First-principles data

## m-Hf₀.₅Zr₀.₅O₂ (111) slab in vacuum (P21/c, 5 cation layers), alternating Hf/Zr layers, coverage of 3 HCl per 49 Å² surface cell on each side
r2SCAN+rVV10 results
remark: not checked against measurements
effective coordination number in cation layer 1 from the surface, averaged over both faces: 6.4
effective coordination number in cation layer 2 from the surface, averaged over both faces: 6.6
effective coordination number in cation layer 3 from the surface, averaged over both faces: 6.7